With r²SCAN+rVV10, we obtain for a sheet of NbS2 (R-3m) (3 layers) a vacuum work function of 5.45 eV.